[LAK on r²SCAN geometries] InGaZnO4 in the amorphous phase, O atom (bonded to 2 In, 1 Ga and 1 Zn at 1.94 to 2.20 Å), quenched, defect-free, sample ID 5 (remark: such values missed their lab check; a learned potential made the glass): ¹⁷O C_Q = -1.91 MHz